We ran DFT (r2SCAN) on MnAl2 [P4/mmm, tetragonal] and found that its DOS within ~0.4 eV of E_F is 0.481 states/eV per atom, its spin polarisation in the vicinity of the Fermi level is -32.91 % and its highest spin magnetic moment among all atomic sites is 2.275 Bohr magnetons. We ran LAK on Ta2Ru3VN6 [P-6m2, hexagonal] (on the lattice of Ta2Nb3VN6) and found that its DOS within ~0.4 eV of E_F is 0.736 states/eV per atom. When BeHg3Te2S2 [Cmm2, orthorhombic] is calculated with optB88-vdW, the DOS within ~0.4 eV of E_F is 0.102 states/eV per atom. When CoV [Pm-3m, cubic] is calculated with hybrid DFT (HSE06), the DOS within ~0.4 eV of E_F is 0.258 states/eV per atom, the spin polarisation in the vicinity of the Fermi level is 61.99 % and the highest spin magnetic moment among all atomic sites is 1.852 Bohr magnetons.